DFT results

Q: What does HSE06 give for Hf incorporated on the Zr sublattice (Hf_Zr) (11-fold site) in Zr2Sn in P63/mmc, No. 194 (1 of 24 replaced)?
A: The substitution energy is 0.32 eV.